HSE06 on r²SCAN geometries run on amorphous oxide of Ga and Zn in the atomic ratio 2:1, O atom (bonded to 2 Ga and 1 Zn; 2.98 Å from the defect) at interstitial H (charge -1; as H on metal; nearest metals Zn at 1.6 Å, Zn at 1.7 Å, Zn at 2.8 Å, Ga at 3.0 Å and Zn at 3.1 Å) (remark: such values missed their lab check; a learned potential made the glass; usually not the lowest form at this charge) finished: quadrupole coupling C_Q of ¹⁷O = -6.30 MHz
r²SCAN+rVV10 run on α-cristobalite SiO2(101) with 4.9 single silanols per nm², band of the antisymmetric C-H stretch of CH3 bonded to Si (4 modes per cell) at the reacting site after the step O-H* + SiMe3(OEt) → O-SiMe2(OEt)* + CH4, 1.6 nm² cell (remark: not checked against measurements; the product may have lower forms) finished: infrared intensity (per cell, field normal to the surface) = 5.8 km/mol
RPBE//rev-vdW-DF2 run on reaction RhF6* → RhF5* + F* on Si-terminated MnP-type RhSi(011) (axes b < a < c) precovered with 3.8 N(CH3)2 per nm², A = 1.58 nm² (remark: the layer rearranges into a higher form than its reference, and a lower one may exist) finished: activation barrier from the adsorbed reactant = 0.10 eV
transition-state theory on PBEsol with r²SCAN+rVV10's prefactor run on Ir monomer at a close-packed step on Ag(100) (remark: the same calculation in r2SCAN+rVV10 missed its lab check on barriers; the adatom is metastable, as it's lower once it enters or rearranges the surface) finished: rate per path of hopping on the terrace (25 °C) = 2.7e-10 s⁻¹, rate per path of hopping on the terrace (100 °C) = 7.5e-06 s⁻¹, rate per path of hopping on the terrace (250 °C) = 0.87 s⁻¹, rate per path of hopping on the terrace (400 °C) = 560 s⁻¹
rev-vdW-DF2 run on HCl adsorbed on Al/Cu-terminated θ-CuAl2(101) (remark: this method missed its lab check) finished: adsorption energy (negative if bound) = -0.26 eV
HSE06 run on wurtzite aluminum nitride (P6₃mc), Mn_Al, charge +1, spin 3/2, about Cs symmetry, nucleus: Al with 4 N at 1.87 to 1.89 Å, 3.16 Å from the atom with the most spin, mean of 2 alike (remark: the isotropic part lacks core polarization) finished: principal ²⁷Al hyperfine value (smallest in size) = 5.15 MHz, principal ²⁷Al hyperfine value (middle in size) = 5.73 MHz, principal ²⁷Al hyperfine value (largest in size) = 7.91 MHz
LDA run on 8-formula-unit perovskite BaTiO₃ supercell with 2 K for Ba and 2 Nb for Ti, single SQS, zero stress, Cm, pseudocubic a ≤ b ≤ c, monodomain, 0 K, clamped (remark: the same calculation in r2SCAN+rVV10 missed its lab check; seems to include a switch that may be irreversible; the cell is polar, so this may be a frozen ferroelectric's response) finished: permittivity between fields of ±1 MV/cm (along b) = 196, polarization induced by 1 MV/cm (along b, in the stiffer sense) = 7.63 μC/cm², energy density stored at 1 MV/cm (along b, in the stiffer sense) = 3.55 J/cm³, polarization induced by 1 MV/cm (along b, in the softer sense) = 26.96 μC/cm², energy density stored at 1 MV/cm (along b, in the softer sense) = 7.77 J/cm³
harmonic transition-state theory on r²SCAN+rVV10//rev-vdW-DF2 run on SiI₃N(C(CH₃)(NCH(CH₃)₂))(CH(CH₃)₂)(a) → iPr-amd(a) + SiI₃(a) over NiSi(010) (Ni/Si-terminated, axes b < a < c), iPr-amd: N,N'-diisopropylacetamidinate (remark: the same calculation in rev-vdW-DF2 missed its lab check on barriers; the surface itself rearranges; a lower, chelated state may have been missed; a lower path, on which other bonds change too, may exist; only an estimate, as no saddle converged; further bonds break past the saddle) finished: log10 of the forward rate constant in s⁻¹ (200 °C) = 6.6, log10 of the forward rate constant in s⁻¹ (300 °C) = 7.6, log10 of the forward rate constant in s⁻¹ (400 °C) = 8.2
HSE06 on r²SCAN geometries run on amorphous In-Ga-Zn oxide (In:Ga:Zn = 1:1:4), Zn atom (bonded to 4 O and 1 H; to 4 O without the defect; 1.70 Å from the defect) at an O vacancy with one H 4.2 Å away (charge -1; as H on metal; the missing O was bonded to 4 Zn; the metals nearest to the vacant site are Zn at 1.5 Å, Zn at 1.7 Å, In at 2.1 Å, Zn at 2.7 Å and Zn at 3.3 Å) (remark: such values missed their lab check; a learned potential made the glass; it may ionize in a larger cell; metals trap two of the electrons, and in HSE06 such forms are almost never as stable as charge +1) finished: quadrupole coupling C_Q of ⁶⁷Zn = 8.6 MHz
HSE06 ΔSCF on r²SCAN+rVV10 geometries run on clean (100) surface of germanium with p(2×2) ordering of buckled dimers, surface Ge atom (bonded to 3 Ge, and to Co of the adsorbate; 0.5 Å below the adsorbate-free surface's top heavy atom) beside intact adsorbed dicobalt hexacarbonyl tert-butylacetylene, coverage 0.78 × 10¹⁴ cm⁻² (remark: its lab check passed, but had no case like this; partly dissociated, with a bond stretched by over 18%; a 3p hole stands in for the 3d one) finished: core-level Ge 3d5/2 binding energy (from the vacuum level of the adsorbate-free surface, calibrated to one measured line) = 33.86 eV, core-level Ge 3d5/2 binding-energy shift (relative to the substrate's own line) = 0.04 eV
LAK on r²SCAN geometries run on amorphous In-Ga-Zn-O (In:Ga:Zn = 1:3:6), Zn atom (bonded to 4 O; 3.71 Å from the defect) at interstitial H (charge -1; as H on metal; nearest metals Zn at 1.7 Å, Zn at 1.7 Å, Zn at 3.1 Å, Zn at 3.1 Å and Zn at 3.3 Å) (remark: such values missed their lab check; a learned potential made the glass; usually not the lowest form at this charge) finished: quadrupole coupling C_Q of ⁶⁷Zn = 11.5 MHz
LAK on r²SCAN geometries run on amorphous oxide of In and Ga in the atomic ratio 2:1, O atom (bonded to 3 In and 1 Ga at 1.84 to 2.57 Å), melt-quench model no. 4, without defects (remark: such values missed their lab check; a learned potential made the glass) finished: quadrupole coupling C_Q of ¹⁷O = 2.77 MHz
PBE0-D3(BJ)//ωB97X-D3(BJ) run on gas-phase dissociative ionization e⁻ + LaCp2H → LaCp2 + H⁺ + 2 e⁻ (remark: not checked against measurements) finished: thermochemical threshold energy at 0 K = 16.40 eV
RPBE//r²SCAN+rVV10 run on GaN(112̄0), otherwise clean, reaction N2H4(g) + H* → N2H3* + H2(g) (exchange with a surface group; the molecule's H atom bonds to the surface group's H atom, and the rest of the molecule stays on the surface) at a surface Ga atom, simulation cell of area 1.14 nm² (remark: not checked against measurements) finished: activation barrier (from the adsorbed state) = 1.60 eV, transition-state energy (relative to the separated reactants) = 0.41 eV, reverse barrier (from the adsorbed products) = 0.39 eV
r2SCAN run on amorphous In-Ga-Zn-O (In:Ga:Zn = 3:2:1), In atom (bonded to 5 O; to 4 O without the defect; 3.82 Å from the defect) at interstitial H (charge -1; as H on metal; nearest metals Ga at 1.7 Å, Ga at 1.9 Å, Ga at 2.8 Å, Ga at 2.9 Å and In at 3.3 Å) (remark: not checked against measurements; a learned potential made the glass; usually not the lowest form at this charge; without the cell's charged background, about 0.2 eV higher per unit of positive charge; with the core hole its sign may differ) finished: initial-state In 1s binding-energy shift (relative to its element's mean in the defect-free film) = 0.11 eV, initial-state In 1s binding-energy shift (relative to the same atom without the defect) = -0.13 eV
HSE06 ΔSCF on r²SCAN geometries run on amorphous In-Ga-Zn-O (In:Ga:Zn = 1:2:1), O atom (of those within 4 Å) whose 1s level changes most at an O vacancy (charge 0) (remark: not checked against measurements; a learned potential made the glass; some sites include a lasting rearrangement of the glass) finished: core-level O 1s binding-energy shift (relative to its element's mean in the defect-free film, mean over the 4 sites where it's bonded to 1 In and 2 Ga) = 0.17 eV, core-level O 1s binding-energy shift (relative to its element's mean in the defect-free film, mean over the 9 sites where it's bonded to 1 In, 1 Ga and 1 Zn) = -0.34 eV, core-level O 1s binding-energy shift (relative to its element's mean in the defect-free film, mean over the 3 sites where it's bonded to 1 In, 1 Ga and 2 Zn) = -0.17 eV
PBEsol ΔSCF on r²SCAN+rVV10 geometries run on bare α-Al2O3(1-102), surface Al atom (bonded to 5 O, and to O of the adsorbate; 0.2 Å below the adsorbate-free surface's top heavy atom; one of 2 alike) beside reacted acetic acid (split into C2H3O2 (on Al) and H (on O)), coverage 0.82 per nm² (remark: other products may be lower) finished: core-level Al 2p3/2 binding-energy shift (relative to the substrate's own line) = 0.16 eV
r²SCAN+rVV10 run on fluorinated (110) face of rutile-phase SnO₂ carrying 9.3 fluorine atoms per square nanometer, reaction Sn(dmae)2* + 2 F* → Sn vacancy + SnF2(dmae)2(g) (dmae = 2-dimethylaminoethoxide) at a top Sn atom (originally bonded to 5 O and 1 F), cell area 1.29 nm² (remark: not checked against measurements; a ligand is more a radical than an anion; a state may be metastable; its electronic state is in doubt; sensitive to the slab's thickness) finished: desorption energy of the etch product = 3.53 eV
transition-state theory on RPBE//r²SCAN+rVV10 run on hydroxylated monoclinic HfO2(-111), with 2.3 terminal OH and 2.3 bridging OH per nm², reaction O-H* + ZrBr4 → O-ZrBr3* + HBr (first ligand exchange), 1.31 nm² cell (remark: r2SCAN+rVV10 missed its lab check on barriers; a barrierless path may exist; a higher saddle may lie on the way; a lower path may exist; other bonds change too) finished: log10 of the rate constant of crossing the barrier in s⁻¹ (from the adsorbed state, 100 °C) = 6.3, log10 of the rate constant of crossing the barrier in s⁻¹ (from the adsorbed state, 200 °C) = 7.9, log10 of the rate constant of crossing the barrier in s⁻¹ (from the adsorbed state, 300 °C) = 8.9, log10 of the rate constant of crossing the barrier in s⁻¹ (from the adsorbed state, 400 °C) = 9.6
PW6B95-D3(BJ)//ωB97X-D3(BJ) run on gas-phase protolysis Rh(EtCp)(cod) + N2H4 → Rh(NH2NH)(cod) + EtCpH, EtCpH: 1-ethylcyclopentadiene, cod: 1,5-cyclooctadiene (remark: the same calculation in ωB97M-V missed its lab check on transition metals' reaction enthalpies) finished: reaction enthalpy at 298 K = 132.7 kJ/mol
CCSD(T) with a fixed core hole on r²SCAN+rVV10 geometries run on gaseous carbon tetrachloride (CCl4), Cl atom (bonded to C; one of 4 alike), isolated-molecule calculation finished: core-level Cl 2p3/2 binding-energy shift (relative to Cl bonded to H in gaseous HCl) = -0.36 eV
RPBE ΔSCF on r²SCAN+rVV10 geometries run on bare Co(0001), C atom (bonded to H, 2 C and Co; one of 5 alike) of intact adsorbed CoCp(CO)2, coverage 1.19 per nm² (remark: its lab check passed, but had no case like this) finished: core-level C 1s binding energy (from the Fermi level, calibrated to one measured line) = 284.44 eV
HISS run on substitutional carbon on the silicon site in the vicinity of the polar-face 4H-SiC/SiO₂ interface, 5.2 Å into amorphous SiO₂ from interface 2 (C face, (0001̄), of 4H-SiC), site bonded to 4 O (remark: one site in one model; one charge is only metastable; the same calculation in HSE06 missed its lab check) finished: transition level above valence band of 4H-SiC (0/-1) = 5.89 eV
LAK on r²SCAN geometries run on amorphous In-Ga-Zn-O (In:Ga:Zn = 1:4:1), O atom (neighbours Ga at 1.87 Å (which has 4 O), Ga at 1.92 Å (4 O), In at 2.19 Å (5 O); 2.87 Å from the defect) at an O vacancy (charge +1; the missing O was bonded to 3 Ga; nearest metals Ga at 1.8 Å, Ga at 2.1 Å, Ga at 3.0 Å, Zn at 3.1 Å and Ga at 3.5 Å) (remark: a learned potential made the glass; this form is never the stable one in HSE06) finished: net s spin on the atom (in its PAW sphere) = 0.007 electrons, net p spin on the atom (in its PAW sphere) = 0.037 electrons